harmonic transition-state theory on r2SCAN+rVV10//rev-vdW-DF2 predicts that CCCC* → CCC* + C* on Al/Ru-terminated RuAl(110) (remark: the same calculation in rev-vdW-DF2 missed its lab check on barriers; the slab's lower magnetic state isn't used) has a log10 of the forward rate constant in s⁻¹ (200 °C) of 0.1, a log10 of the forward rate constant in s⁻¹ (300 °C) of 2.4, a log10 of the forward rate constant in s⁻¹ (400 °C) of 4.1 and a log10 of the backward rate constant in s⁻¹ (300 °C, per site at unit coverages) of 0.0. harmonic transition-state theory on rev-vdW-DF2 predicts that Rh(acac)3* → Rh(acac)2* + acac* on acac-modified Rh(111) (acac coverage 1.3 nm⁻²) (1.57 nm² cell, acac: acetylacetonate) (remark: this method missed its lab check on clean surfaces' barriers; DFT didn't follow the whole path; may be too fast, as any rise to the separated fragments isn't counted; further bonds break past the saddle) has a log10 of the forward rate constant in s⁻¹ (200 °C) of -5.7, a log10 of the forward rate constant in s⁻¹ (300 °C) of -2.2 and a log10 of the forward rate constant in s⁻¹ (400 °C) of 0.3. harmonic transition-state theory on RPBE//rev-vdW-DF2 gives MoF5(a) → MoF4(a) + F(a) on the Mo(110) surface with a preadsorbed zinc density of 14.3 atoms/nm² (1.12 nm² cell) (remark: the barrier may be too high, as the path starts above the reactants' lowest state; may be too fast, as any rise to the separated fragments isn't counted) a log10 of the forward rate constant in s⁻¹ (200 °C) of 13.0, a log10 of the forward rate constant in s⁻¹ (300 °C) of 13.1, a log10 of the forward rate constant in s⁻¹ (400 °C) of 13.1 and a log10 of the reaction probability per collision from the gas (300 °C) of -5.6. harmonic transition-state theory on r2SCAN+rVV10//rev-vdW-DF2 predicts that the elementary step N2O* → NO* + N* on EtCp-covered Ir(111) (1.9 EtCp nm⁻²) (1.61 nm² cell) (remark: the same calculation in rev-vdW-DF2 missed its lab check on clean surfaces' barriers) has a log10 of the forward rate constant in s⁻¹ (200 °C) of 5.9, a log10 of the forward rate constant in s⁻¹ (300 °C) of 7.2, a log10 of the forward rate constant in s⁻¹ (400 °C) of 8.2 and a log10 of the reaction probability per collision from the gas (300 °C, if the layer doesn't block it) of -0.4. harmonic transition-state theory on r2SCAN+rVV10//rev-vdW-DF2 predicts that the reaction HCl* → Cl* + H* on Ru(0001) precovered with 6.9 Cl per nm² (1.02 nm² cell) (remark: the same calculation in rev-vdW-DF2 missed its lab check on clean surfaces' barriers; an adsorbed state may be short-lived; the saddle is mainly another motion than the bond's breaking) has a log10 of the forward rate constant in s⁻¹ (200 °C) of 11.3, a log10 of the forward rate constant in s⁻¹ (300 °C) of 11.5 and a log10 of the forward rate constant in s⁻¹ (400 °C) of 11.7. harmonic transition-state theory on rev-vdW-DF2 gives the reaction Ni(CH2CHCH2)2* + H* → Ni(CH2CHCH2)* + CH3CHCH2* on Al/Ni-terminated NiAl(110) precovered with 10.7 H per nm² (0.94 nm² cell) (remark: this method missed its lab check on clean surfaces' barriers; the layer rearranges into a higher form than its reference, and a lower one may exist; may be too fast, as any rise to the separated fragments isn't counted) a log10 of the forward rate constant in s⁻¹ (200 °C, per site at unit coverages) of 3.9, a log10 of the forward rate constant in s⁻¹ (300 °C, per site at unit coverages) of 5.7 and a log10 of the forward rate constant in s⁻¹ (400 °C, per site at unit coverages) of 6.9. harmonic transition-state theory on optB88-vdW//rev-vdW-DF2 predicts that the reaction Ni(CH2CHCH2)(Cp)* + H* → Ni(Cp)* + CH3CHCH2* on Al-terminated Ni2Al3(10-11) (remark: the same calculation in rev-vdW-DF2 missed its lab check on barriers; only an estimate, as no saddle converged) has a log10 of the forward rate constant in s⁻¹ (200 °C, per site at unit coverages) of 0.4, a log10 of the forward rate constant in s⁻¹ (300 °C, per site at unit coverages) of 2.6, a log10 of the forward rate constant in s⁻¹ (400 °C, per site at unit coverages) of 4.1 and a log10 of the backward rate constant in s⁻¹ (300 °C, per site at unit coverages) of -25.8. harmonic transition-state theory on rev-vdW-DF2 gives the reaction Ni(iPr-dad)2* → Ni(CH3CH(CH3)NCHCHNC(CH3)CH3)(iPr-dad)* + H* on Ni/Si-terminated NiSi(111) precovered with 3.9 I per nm² (1.54 nm² cell, iPr-dad: 1,4-diisopropyl-1,4-diazabutadiene) (remark: this method missed its lab check on clean surfaces' barriers; may be too fast, as any rise to the separated fragments isn't counted) a log10 of the forward rate constant in s⁻¹ (200 °C) of 6.6, a log10 of the forward rate constant in s⁻¹ (300 °C) of 7.4 and a log10 of the forward rate constant in s⁻¹ (400 °C) of 8.0.